Calculated properties

1. hexagonal CdSe, Re_Cd center: DD-RSH-CAM d_min(Re–Se), q = 0 2.60 Å, Re off-site displacement, q = 0 0.03 Å
2. MgZnSe2 (space group P-4m2), Re_Zn center, alloy with an ordered atomic arrangement: HSE06 d_min(Re–Se), q = +3 2.35 Å, Re off-site displacement, q = +3 0.01 Å, d_min(Re–Se), q = +1 2.42 Å, Re off-site displacement, q = +1 0.00 Å, d_min(Re–Se), q = 0 2.56 Å, Re off-site displacement, q = 0 0.12 Å